First-principles data

Compound; Space group; Theory; Result
rhombohedral CaNi4O2S6; R-3m; GGA-PBEsol; "ρ_calc 3.500 g/cc; mean NN distance 2.177 Å; cell length a 6.349 Å; lattice parameter c 20.35 Å; average distance between O and its 3 nearest neighbours 1.979 Å; average distance between S and its 3 nearest neighbours 2.228 Å"
tetragonal BiF4Fr2H2Na; I4/mmm; r²SCAN; "ρ_calc 6.302 g/cc; mean NN distance 2.466 Å; cell length a 6.544 Å; lattice parameter c 9.303 Å; mean distance between the sodium site and the 6 closest atoms 2.374 Å"